Computed values

- rhombohedral SbSiTe3 [R-3]: r²SCAN+rVV10 formation energy -0.1 eV per atom
- triclinic La7Ga16ZrO36 [P1]: r2SCAN formation energy -2.6 eV per atom
- Zn2Ge2SbP3 [C2]: r²SCAN+rVV10 formation energy -0.2 eV per atom
- Pr2NdSi2 [P4/mbm]: r2SCAN formation energy -0.7 eV per atom
- Sb2TeSe2 [R3m]: optB86b-vdW formation energy -0.2 eV per atom
- orthorhombic ScTa3C4 [Cmmm]: r2SCAN formation energy -0.8 eV per atom
- orthorhombic BiInS2 [Cmcm]: r²SCAN+rVV10 formation energy -0.4 eV per atom
- monoclinic Cs8Cd7In8ReF48 [Cm]: r2SCAN formation energy -2.7 eV per atom
- rhombohedral Mg8CrIr7F48 [R-3]: HSE06 formation energy -2.5 eV per atom
- cubic Sc3InO [Pm-3m]: r2SCAN formation energy -1.6 eV per atom
- tetragonal Ti2Mo3Si3 [I4/m]: r2SCAN formation energy -0.6 eV per atom
- cubic Ba2MgTeO6 [Fm-3m]: HSE06 formation energy -2.3 eV per atom
- orthorhombic AlSn15O32 [Fmmm]: B3LYP formation energy -1.7 eV per atom
- tetragonal In8As7NS32 [I-4]: HSEsol formation energy -0.2 eV per atom
- monoclinic Ta2VC3 [C2/m]: PBEsol formation energy -0.6 eV per atom
- orthorhombic CdPtRh2O6 [Cmmm]: r2SCAN formation energy -1.0 eV per atom
- BiSb15Br48 [Cm]: HSE06+D3 formation energy -0.6 eV per atom
- tetragonal Hf7ZrO16 [I-4m2]: r²SCAN0 formation energy -3.8 eV per atom
- hexagonal Ga4SiC4 [P6_3mc]: r²SCAN+rVV10 formation energy 0.3 eV per atom
- tetragonal Y3ZnC3 [P4/mmm]: r²SCAN+D4 formation energy -0.3 eV per atom
- Ag3NSeO3 [R3c]: HSE06 formation energy 0.0 eV per atom
- monoclinic Fe2TiO5 (ferric titanate) [C2/c]: r²SCAN+U formation energy -2.3 eV per atom; vs measured: Fe2TiO5 (pseudobrookite, Cmcm): formation enthalpy -1753.5 kJ/mol (298 K)
- orthorhombic C6H8N4 [Pna2_1]: r2SCAN formation energy 0.0 eV per atom
- hexagonal In2TeSe [P-6m2]: r²SCAN+rVV10 formation energy -0.5 eV per atom